First-principles data

formula & symmetry & case & theory & result \\
\hline
HgPbS$_2$ & No. 123 & - & PBE & DOS within ~0.4 eV of E$_F$ 0.213 states/eV per atom \\
Mg$_2$GeHfO$_6$ & No. 146 & hafnium-site gallium, 1 out of 4 & r2SCAN & a 5.109 Å; c-axis lattice parameter 13.78 Å; average nearest-neighbor distance at the 6-coordinate dopant site 2.013 Å; ΔV$_{atom}$/V$_{atom}$ -1.283 % \\